We ran r²SCAN+rVV10 on PtNiGeSi (P4mm) (remark: doubtful: it includes the strain energy of another functional's geometry) and found that its ΔH_f is -0.34 eV atom⁻¹.